HSE06 hybrid DFT run on Sc₂ZrNiCu₂AlGa₂ (space group Amm2) finished: theoretical band gap E_g = 0.00 eV
HSE12s run on CoNi₂Al₂, (101̄1)-cut slab, about 9 Å thick (on the ordered crystal's own axes), with In for the outermost Al finished: theoretical band gap E_g = 0.00 eV
r2SCAN meta-GGA run on ScHfGe₄ (space group Amm2) finished: theoretical band gap E_g = 0.00 eV
r²SCAN+D3(BJ) run on Ca₂HgBr₆ (space group C2/m) finished: theoretical band gap E_g = 2.38 eV